DFT results

* aktashite (Cu6Hg3As4S12), neutral As vacancy defect (VAs) (site 2 of 2), 25-atom supercell: PBEsol+D3(BJ) (remark: doubtful) net spin magnetisation per cell 0.031 μ_B, maximum site-projected spin moment 0.003 μ_B
* tetragonal BeZnSe2 (space group I-42d, No. 122), substitutional Au on the Zn site (AuZn), 1 out of 8: GGA-PBE (remark: doubtful) net spin magnetisation per cell 0.221 μ_B, maximum site-projected spin moment 0.049 μ_B
* WMoS2Te2 (space group P3m1), As substituting for S (next to 3 W), 25% As: GGA-PBE (remark: doubtful) net spin magnetisation per cell 0.438 μ_B, maximum site-projected spin moment 0.231 μ_B
* LaBi2O4Br (space group P4/mmm), Sn substituting for Bi, 25% Sn: GGA-PBE (remark: doubtful) net spin magnetisation per cell 0.367 μ_B, maximum site-projected spin moment 0.120 μ_B
* rhombohedral ScInGa2O6 (space group R3, No. 146), substitutional Cd on the In site (CdIn), 1 out of 4: r²SCAN net spin magnetisation per cell 1 μ_B, maximum site-projected spin moment 0.110 μ_B
* orthorhombic HfVO4 (space group Pmn21, No. 31), substitutional Bi on the vanadium site (Bi_{V}), 1 out of 4: r2SCAN+rVV10 net spin magnetisation per cell 2 μ_B, maximum site-projected spin moment 1.025 μ_B
* hexagonal Cu2InGaO4 (space group P-6m2, No. 187), neutral Cu-on-In antisite (CuIn), 48-atom supercell: GGA-PBE net spin magnetisation per cell 2 μ_B, maximum site-projected spin moment 0.780 μ_B
* MnAl2O4 spinel (space group Fd-3m, No. 227), neutral Al vacancy defect (VAl), 56-atom supercell: GGA-PBE (remark: doubtful) net spin magnetisation per cell 0.001 μ_B, maximum site-projected spin moment 3.752 μ_B